First-principles data

compound  symmetry  case  method  remark  result
3C-SiC  F-43m  Li on C's site  DD-RSH-CAM  a charge may not be stable  spectral width of the emission at room temperature (h⁺ capture, initial q = +2) 0.41 eV
free pair of neutral fluorine and manganese atoms  -  lowest electronic state found, relative to the separated-atom limit  scalar-relativistic ωB97M-V  not checked against measurements  interatomic potential at 1.5 Å -2.683 eV
orthorhombic GaPd₂Y  Pnma  structure relaxed with r2SCAN, axes chosen so that a > b > c  DFT-HSE06  -  ballistic conductance per unit area across the (111) plane 0.452 ×10¹⁵ S/m²
OH-terminated a-WO₃ (4.1 OH/nm²) as a model for tungsten native oxide  -  tricarbonyl(trimethylenemethane)ruthenium adsorbed on a full inhibitor layer of acetic acid (bound by AcOH + OH* → C2H3O2* + H2O; 3.4 per nm²), 1.46 nm² surface unit cell, gas-phase pressure of 10 Pa  transition-state theory on HSE06-D3(BJ)//r²SCAN+rVV10  not checked against measurements; one patch of a glass that a learned potential made; with estimated vibrations  log10(θ) at adsorption-desorption equilibrium for the intact molecule, 250 °C, reactions ignored -7.2
R3m-phase InGaZnO₄ doped on the O site at H/(H + O) = 6.25 at.% (3.1×10²¹ H atoms/cm³)  -  crystal with Ga and Zn in separate layers, periodic array of neutral dopants, site beside 1 Ga and 3 Zn, at the undoped r2SCAN lattice, no spin-orbit coupling  LAK on r²SCAN geometries  the same calculation in HSE06 missed its lab check  optical m* for n-type carriers 0.822 m0; Drude plasma frequency 2.27 eV
one Ru atom adsorbed on the Co(0001) slab with an applied equibiaxial tensile strain of 1.5%  -  -  transition-state theory on RPBE  not checked against measurements  single-path hopping rate in the most favorable direction at 25 °C 1.9e+10 s⁻¹; single-path hopping rate in the most favorable direction at 100 °C 4.9e+10 s⁻¹
initially bare amorphous InGaZnO₄ slab with 7.7 O/nm² removed and 2 F added in place of each  -  A = 1.16 nm² per surface cell  r²SCAN+rVV10  a rebuilt layer, which a real surface needn't reach; from a provisional projection; one patch of a glass that a learned potential made  initial-state average ICOHP of the back bonds to O left unbroken, for surface In that gains 1 added F neighbours -4.25 eV; post-modification mean ICOHP of surviving back bonds to O at surface In bonded to 1 added F -4.51 eV
an O vacancy near the interface of SiO2 on GaN(1-100)  -  2.2 Å into the amorphous SiO2 from interface 2, at a site bonded to 2 Si  DFT-r2SCAN  one site in one model; a metastable level in HSE06; the same calculation in HSE06 missed its lab check  Fermi level position above the GaN VBM where the stable charge state changes between +2 and +1 0.33 eV; Fermi level position above the GaN VBM where the stable charge state changes between +1 and 0 0.48 eV
Cu(100) slab, initially bare, with Cl surface coverage of 11.8 atoms per square nanometre  -  reaction Cl(g) → Cl(surface), A = 1.01 nm² per surface cell  RPBE//r²SCAN+rVV10  r2SCAN+rVV10 missed its lab check; a rebuilt layer, which a real surface needn't reach  cumulative average reaction energy up to this coverage, starting from zero -2.52 eV
Mo(110) (clean surface)  -  MoOCl4 adsorbed on a full inhibitor layer of (dimethylamino)trimethylsilane (bound by SiMe3(NMe2) → SiC5H14N* + ½ H2; 2.0 per nm²), slab cell with a surface area of 1.54 nm²  r²SCAN+rVV10  the inhibitors move aside, over an unknown barrier  shortest Cl–Mo distance between the molecule and the surface (Cl in the molecule, Mo in the surface) 2.55 Å; Δz of the precursor's Mo from the undisturbed layer's top heavy atom, positive above it -1.0 Å; q_Bader of the adsorbed molecule -1.51 e
c-Si  -  Asᵢ, charge 0, spin 1/2, about Cs symmetry, nucleus: Si with 4 Si at 2.31 to 2.38 Å, 2.83 Å from the atom with the most spin, mean of 2 alike  DD-PBE0 on HSE06 geometries  the isotropic part lacks core polarization  Fermi-contact hyperfine coupling a for silicon-29 -23.7 MHz; ²⁹Si anisotropic hyperfine parameter b (with A∥ = a + 2b) -1.46 MHz
bare cubic TaN(100), distorted  -  surface Ta atom (bonded to H and 4 N, and to Si of the adsorbate; 0.5 Å below the adsorbate-free surface's top heavy atom; one of 2 alike) beside reacted trisilylamine (split into SiH2 (on N and Ta), 3 × H (on Ta) and H4NSi2 (on N and Ta)), coverage 0.65 per nm²  RPBE ΔSCF on r²SCAN+rVV10 geometries  its lab check passed, but had no case like this; the thin slab distorts; the surface is metastable, as it has a lower form; the slab is probably too thin, so it may be 0.4 eV off; its calibration, in a metal, may not carry over; other products may be lower  Ta 4f7/2 binding energy (referenced to the Fermi level, calibrated to one measured line) 23.12 eV